DFT results

We ran HISS+SOC on calcium carbonate (space group C2/m, monoclinic) and found that its calculated minimum direct energy gap is 7.417 eV.

We ran r²SCAN+SOC on SnZr2Ag (space group I4/mmm, tetragonal) and found that its volume per atom is 20.9 Å³ per atom.

We ran HSE on AgPS (space group Pnma, orthorhombic) (+1.2% biaxial strain parallel to (001)) and found that its volume per atom is 21.3 Å³ per atom.

We ran GGA-PBEsol on Li2Ti (space group P6/mmm, hexagonal) and found that its compression modulus is 38 GPa.